Pb replacing In (Pb<sub>In</sub>) in InRu<sub>2</sub>Y<sub>3</sub> [P4/mmm, No. 123] (1 in 4) was studied in r2SCAN+SOC, where its substitution energy equals 0.03 eV.

Pb replacing In (Pb<sub>In</sub>) (4-fold site) in indium dibromide (InBr<sub>2</sub>) [Pnna, No. 52] (1 in 16) was studied in DFT (LDA), where its substitution energy equals 1.12 eV.